First-principles data

1. cesium lithium rhodium fluoride (Cs$_2$LiRhF$_6$) (Fm$\bar{3}$m), on the lattice of Rb2LiRhF6: DFT (LDA) theoretical band gap 1.88 eV
2. magnesium cerium ruthenium phosphide (MgCeRu$_2$P$_2$) (P$\bar{3}$m1): r2SCAN+rVV10 density of states within about 0.2 eV of the Fermi level 0.756 states/eV per atom
3. magnesium mercury zinc telluride (MgHg$_2$Zn$_3$Te$_6$) (P3m1), -1.2% biaxial strain in the (10-10) plane: HSEsol theoretical band gap 1.04 eV
4. tantalum niobium vanadium carbide (Ta$_2$NbVC$_3$) (Cm): DFT-PBEsol formation energy -0.66 eV/atom
5. InSiTe3 (P-31m), +3% shear strain between [11-20] and [1-100]: rev-vdW-DF2 theoretical band gap 0.16 eV
6. zirconium sulfide (ZrS) (P4/nmm): vdW-DF3-opt1 theoretical band gap 0.00 eV [experiment: ZrS (NaCl type, Fm-3m): band gap 0 eV (a metal, no gap)]
7. Ca-In-Cu compound Ca$_2$In$_3$Cu$_2$ (C2/m): DFT-r2SCAN volume 22.5 Å³/atom
8. Tl2CdTiS4 (I-42m): DFT-PBEsol theoretical smallest direct gap 1.652 eV